Computed values

PdTl2Cl6 (space group Fm-3m) by DFT (PBEsol) => heat of formation -0.78 eV per atom
RbCd4P2Bi (space group No. 166) by HSE06 hybrid DFT => heat of formation -0.22 eV per atom
Zn5HgO6 (space group C2/m) by SevenNet-l3i5 (machine-learned potential) => heat of formation -1.04 eV per atom
MgYRhCu (space group F-43m) by RPA@r2SCAN => heat of formation -0.41 eV per atom
LuClI2 (space group No. 11) by HSE06+D3(BJ) => heat of formation -2.06 eV per atom
SrRhFeB2 (space group No. 119) by SevenNet-l3i5 (machine-learned potential) => heat of formation -0.30 eV per atom
Al6SbAs5 (space group No. 8) by r2SCAN meta-GGA => heat of formation -0.28 eV per atom
Na2Al2P2S (space group C2/m) by PET-OMat-S (machine-learned potential) => heat of formation -0.75 eV per atom
In2B4As3Bi3 (space group P3m1) by DFT (PBEsol) => heat of formation 0.46 eV per atom
BeZnTe2 (space group No. 31) by r2SCAN+D3(BJ)-ATM (remark: doubtful: it includes the strain energy of another functional's geometry) => heat of formation -0.48 eV per atom
Ti4TaW3Al2 (space group No. 99) by r2SCAN meta-GGA => heat of formation -0.20 eV per atom
SrBiPO6 (space group P312) by r2SCAN+D3(BJ) => heat of formation -1.97 eV per atom
ScAgOSe (space group No. 129) by MACE-MPA-0 (machine-learned potential) => heat of formation -1.81 eV per atom
ordered Cd0.5Hg0.5C2N2Se0.5S1.5 (space group No. 1) by r2SCAN+D3(BJ)-ATM (remark: doubtful: it includes the strain energy of another functional's geometry) => heat of formation 0.12 eV per atom
ordered Cd0.25Zn0.75S0.75Te0.25 (space group No. 8) by PET-OMAD-S (machine-learned potential) => heat of formation -0.59 eV per atom
Cd4SeO3 (space group No. 215) by vdW-DF-cx => heat of formation -0.96 eV per atom
ordered Mg0.25Cd0.25Zn0.5Se0.25S0.75 (space group No. 8) by WC (remark: doubtful: it includes the strain energy of another functional's geometry) => heat of formation -0.87 eV per atom
La2PdSn3 (space group No. 8) by HSE06 hybrid DFT (remark: doubtful: it includes the strain energy of another functional's geometry) => heat of formation -0.89 eV per atom
In3Al2NP4 (space group No. 160) by HSE06 hybrid DFT (remark: doubtful: it includes the strain energy of another functional's geometry) => heat of formation -0.37 eV per atom
Sc2Te2S (space group No. 166) by r2SCAN+D3(BJ) => heat of formation -1.65 eV per atom
Co3PdSi4 (space group No. 146) by MS2 (remark: doubtful: it includes the strain energy of another functional's geometry) => heat of formation -0.35 eV per atom
La4RuCu (space group No. 65) by r2SCAN meta-GGA => heat of formation -0.11 eV per atom
rock-salt GeS by HSE06 hybrid DFT => heat of formation -0.13 eV per atom [expt.: GeS (Pnma): formation enthalpy = -69 kJ/mol (298 K)]
ordered Ba0.5Sr0.5ZnSi0.5Ge0.5 (space group No. 156) by PET-MAD-S 1.6 (machine-learned potential) => heat of formation -0.57 eV per atom